Computed values

Crystal; Space group; Theory; Remark; Energy at which direct absorption first reaches 1 per micrometre [eV]; Computed absorption onset energy minus bandgap [eV]; Energy at which direct absorption first reaches 10 per micrometre [eV]; Direct contribution to the absorption coefficient at 589 nm [per μm]; η_max of an ideal 0.5 μm thick solar cell (direct transitions only) [%]
KTmCdBr6; P-31c; r2SCAN+rVV10 shifted to the HSE06 gap; 4f levels left out; 4.78; 0.05; 5.13; 0.00; 0.0
KNa2PO3S; Cm; r2SCAN shifted to the HSE06 gap; -; 5.76; 0.35; 6.62; 0.00; 0.0
BeBr₆GeRb₂; R3; r2SCAN+rVV10 shifted to the HSE06 gap; -; 3.96; 0.24; 4.16; 0.00; 0.0
C₁₁H₁₈O₃S₂; P2₁; r2SCAN+rVV10 shifted to the HSE06 gap; -; 5.23; 0.10; 6.72; 0.00; 0.0
Al₆MnO₁₉Si₄; P2₁/m; r2SCAN+U shifted to the HSE06 gap; -; 2.86; 0.01; 3.47; 0.00; 5.6
Ag₂Cl₈Cs₃Sc; P3̄m1; r2SCAN+rVV10 shifted to the HSE06 gap; -; 4.68; 0.04; 4.74; 0.00; 0.0
MgMnO₈Pa₂; C2; r2SCAN shifted to the HSE06 gap; -; 3.18; 0.09; 3.62; 0.00; 2.9
LaMnO₆Te; C2/c; r2SCAN+U shifted to the HSE06 gap; -; 3.01; 0.13; 4.71; 0.00; 3.4
B₂Be₂EuO₆; Fddd; r2SCAN shifted to the HSE06 gap; -; 4.37; 0.56; 4.84; 0.00; 0.0
C₁₁H₁₁CuN₃O₈; P1̄; r2SCAN+rVV10 shifted to the HSE06 gap; -; 3.23; 0.24; 4.05; 0.00; 1.9
C12H18Au2CuN6; P21; r2SCAN+rVV10 shifted to the HSE06 gap; -; 3.25; 0.01; 4.60; 0.00; 0.8
BaBr₆Pb₂; P3̄1m; r2SCAN shifted to the HSE06 gap with spin–orbit coupling; -; 3.55; 0.21; 3.82; 0.00; 1.1
C₆H₄N₂S₂; P2₁/c; r2SCAN+rVV10 shifted to the HSE06 gap; -; 3.40; 0.02; 3.43; 0.00; 1.7
C₆H₂₀N₂O₈P₂; P2₁/c; r2SCAN+rVV10 shifted to the HSE06 gap; -; 8.35; 0.51; 8.99; 0.00; 0.0
GaTaO4; C2/m; r2SCAN shifted to the HSE06 gap; -; 5.68; 0.26; 6.21; 0.00; 0.0
C₂CaN₂S₂; C2/c; r2SCAN shifted to the HSE06 gap; -; 4.87; 0.27; 5.22; 0.00; 0.0